Simulation summary

When Sb_P in zincblende gallium phosphide (growth conditions chosen to minimise the dopant's formation energy, chemical potentials of 0 eV (Sb) and -0.58 eV (P) referenced to the elements) is calculated with r2SCAN with HSE06 band edges (remark: not checked against measurements), the ΔEf(q = 0) with the Fermi energy at the VBM is 0.59 eV and the energy of defect formation with the Fermi level at the gap centre is 0.59 eV.
We ran r2SCAN with HSE06 band edges on As_i in α-gallium oxide (dopant-favourable growth limit, μ_As − μ_As(elemental) = 0 eV) (remark: a lower state may be missing; not checked against measurements) and found that its ΔEf(q = +2) with the Fermi energy at the VBM is 0.36 eV, its ΔEf(q = +1) with the Fermi energy at the VBM is 3.22 eV and its ΔEf(q = -1) with the Fermi energy at the VBM is 12.99 eV.
When K_i in α-silicon nitride (dopant-favourable growth limit, μ_K − μ_K(elemental) = -0.13 eV) is calculated with r2SCAN with HSE06 band edges (remark: a lower state may be missing; not checked against measurements), the ΔEf(q = +1) with the Fermi energy at the VBM is -2.20 eV and the energy of defect formation with the Fermi level at the gap centre is 0.87 eV.
When Cu_i in 3R-indium monoselenide (dopant-favourable growth limit, μ_Cu − μ_Cu(elemental) = 0 eV) is calculated with r2SCAN+rVV10 with HSE06 band edges + a hydrogenic model with r2SCAN's band mass (remark: a lower state may be missing; not checked against measurements), the ΔEf(q = 0) with the Fermi energy at the VBM is 1.55 eV.
When S_O in anatase titanium dioxide (growth conditions chosen to minimise the dopant's formation energy, chemical potentials of -0.67 eV (S) and -3.44 eV (O) referenced to the elements) is calculated with r2SCAN with HSE06 band edges (remark: not checked against measurements), the ΔEf(q = +4) with the Fermi energy at the VBM is -7.29 eV, the ΔEf(q = +3) with the Fermi energy at the VBM is -4.46 eV, the ΔEf(q = +2) with the Fermi energy at the VBM is -2.88 eV, the ΔEf(q = +1) with the Fermi energy at the VBM is -0.06 eV and the ΔEf(q = 0) with the Fermi energy at the VBM is 1.57 eV.
When Na_W in 2H-tungsten diselenide (growth conditions chosen to minimise the dopant's formation energy, chemical potentials of -2 eV (Na) and -1.8 eV (W) referenced to the elements) is calculated with r2SCAN+rVV10 with HSE06 band edges (remark: an unsure finite-size correction; not checked against measurements), the ΔEf(q = -4) with the Fermi energy at the VBM is 8.98 eV.
We ran r2SCAN with HSE06 band edges on Mn_Sn in cassiterite (tin dioxide) (growth conditions chosen to minimise the dopant's formation energy, chemical potentials of -4.02 eV (Mn) and -3.41 eV (Sn) referenced to the elements) (remark: the defect may not keep this charge in a larger cell; not checked against measurements) and found that its ΔEf(q = +2) with the Fermi energy at the VBM is 1.44 eV and its ΔEf(q = +1) with the Fermi energy at the VBM is 0.82 eV.
We ran r2SCAN with HSE06 band edges on Ru_W in WO3 (tungsten trioxide) in P2_1/c (growth conditions chosen to minimise the dopant's formation energy, chemical potentials of -1.39 eV (Ru) and -5.96 eV (W) referenced to the elements) (remark: a lower state may be missing; not checked against measurements) and found that its ΔEf(q = -3) with the Fermi energy at the VBM is 8.69 eV and its ΔEf(q = -4) with the Fermi energy at the VBM is 11.44 eV.
When Sn on Al's site in α-Al2O3 in R-3c (in the growth that favours it most, with chemical potentials relative to the elements of 0 eV for Sn and -4.06 eV for Al) is calculated with r2SCAN with HSE06 band edges (remark: not checked against measurements), the ΔEf(q = +1) with the Fermi energy at the VBM is -2.22 eV, the ΔEf(q = 0) with the Fermi energy at the VBM is 3.74 eV, the ΔEf(q = -1) with the Fermi energy at the VBM is 9.59 eV and the energy of defect formation with the Fermi level at the gap centre is 1.83 eV.
When Zn on In's site in zinc-blende InSb in F-43m (in the growth that favours it most, with chemical potentials relative to the elements of 0 eV for Zn and -0.29 eV for In) is calculated with r2SCAN+rVV10 with HSE06 band edges (remark: an unsure finite-size correction; not checked against measurements), the ΔEf(q = -1) with the Fermi energy at the VBM is 0.43 eV and the energy of defect formation with the Fermi level at the gap centre is 0.25 eV.
We ran r2SCAN with HSE06 band edges on Si_Li in ferroelectric lithium niobate (growth conditions chosen to minimise the dopant's formation energy, chemical potentials of -1.95 eV (Si) and -2.02 eV (Li) referenced to the elements) (remark: not checked against measurements) and found that its ΔEf(q = +3) with the Fermi energy at the VBM is -10.43 eV and its energy of defect formation with the Fermi level at the gap centre is -2.89 eV.
When Cl_i in cubic gallium arsenide (dopant-favourable growth limit, μ_Cl − μ_Cl(elemental) = -1.45 eV) is calculated with r2SCAN with HSE06 band edges (remark: a lower state may be missing; not checked against measurements), the ΔEf(q = +1) with the Fermi energy at the VBM is 2.63 eV, the ΔEf(q = -1) with the Fermi energy at the VBM is 4.56 eV and the energy of defect formation with the Fermi level at the gap centre is 3.31 eV.
We ran HSE06 on Pd_Hf in polar orthorhombic hafnium oxide in Pca2_1 (Δμi = 0 for all elements, relative to the elemental phases) (remark: a hybrid suits this metal reservoir poorly; not checked against measurements) and found that its ΔEf(q = -2) with the Fermi energy at the VBM is 16.03 eV, its ΔEf(q = -3) with the Fermi energy at the VBM is 19.94 eV and its ΔEf(q = -4) with the Fermi energy at the VBM is 24.51 eV.
When interstitial Ar in cubic Y2O3 in Ia-3 (in the growth that favours it most, with chemical potentials relative to the elements of 0 eV for Ar) is calculated with r2SCAN with HSE06 band edges (remark: a lower state may be missing; not checked against measurements), the ΔEf(q = +1) with the Fermi energy at the VBM is 4.29 eV, the ΔEf(q = 0) with the Fermi energy at the VBM is 4.24 eV and the energy of defect formation with the Fermi level at the gap centre is 4.24 eV.
When S_Se in GeAsSe in Pnna (growth conditions chosen to minimise the dopant's formation energy, chemical potentials of -0.44 eV (S) and -0.29 eV (Se) referenced to the elements) is calculated with r2SCAN+rVV10 with HSE06 band edges (remark: not checked against measurements), the ΔEf(q = 0) with the Fermi energy at the VBM is 0.01 eV and the energy of defect formation with the Fermi level at the gap centre is 0.01 eV.
We ran r2SCAN+rVV10 with HSE06 band edges + a hydrogenic model with r2SCAN's band mass on Mg_i in 1T-hafnium disulfide in P-3m1 (dopant-favourable growth limit, μ_Mg − μ_Mg(elemental) = -1.55 eV) (remark: a lower state may be missing; not checked against measurements) and found that its ΔEf(q = +1) with the Fermi energy at the VBM is -1.28 eV and its ΔEf(q = 0) with the Fermi energy at the VBM is 0.55 eV.